DFT results

Formula; Case; Method; Remark; Result
Si dangling-bond defect of the N_2O≡Si type near the interface of Si₄O₅N₂ on Si(001); 1.9 Å into the amorphous Si4O5N2 from interface 1, total charge 0, reaction: Si• + HF → Si-F + H; r²SCAN+rVV10; "one path at one site in one model; the bonds that change differ from those named; the released atom ends up bonded, not free; may include a change elsewhere in the stack; not checked against measurements"; "ΔE_IS vs. DB⁰ + HF(g) -0.52 eV; E_TS − E(DB⁰) − E(HF, gas) 0.46 eV; ΔE(∞), reactants and products each at infinite separation -0.90 eV"
•Ge≡Ge3 defect near the SiO₂/Ge(001) interface; 0.7 Å into the Ge from interface 1, total charge 0, reaction: Ge• + HF → Ge-F + H; RPBE; "one path at one site in one model; the released atom ends up bonded, not free; an end point may not be fully relaxed; not checked against measurements"; "ΔE_IS vs. DB⁰ + HF(g) 0.17 eV; E_TS − E(DB⁰) − E(HF, gas) 1.91 eV; relative energy of the final state (zero: separated neutral dangling bond and HF gas molecule) 0.87 eV; ΔE(∞), reactants and products each at infinite separation 1.68 eV"
Si DB backed by three O atoms near the Si₀.₇₅Ge₀.₂₅(001)/SiO₂ interface, Si₀.₇₅Ge₀.₂₅ strained to Si; 3.6 Å into the amorphous SiO2 from interface 2, total charge 0, reaction: Si• + HF → Si-F + H; HSE06 hybrid DFT; "one path at one site in one model; the released atom ends up bonded, not free; not checked against measurements"; "ΔE_IS vs. DB⁰ + HF(g) -0.32 eV; E_TS − E(DB⁰) − E(HF, gas) 0.77 eV; ΔE(∞), reactants and products each at infinite separation -1.00 eV"